Simulation summary

| formula | space group | case | method | remark | result |
|---|---|---|---|---|---|
| Sn3GeSi6 | R3m, #160 | under +2.25% shear between [0001] and [11-20] | DFT-r2SCAN | - | lowest zone-centre optic mode frequency (negative when imaginary) 42.73 1/cm |
| NaO3 | P21, #4 | at 5 GPa | mBEEF | - | calculated band gap 0.00 eV |
| MgPd3Co2 | P-3m1, #164 | - | EAM (force field) | without LO-TO splitting | maximum zone-center phonon frequency (no LO-TO splitting) 381 1/cm |
| BaSrZn4O6 | C2/m, #12 | - | DFT-PBEsol | - | static dielectric constant κ 38.1 |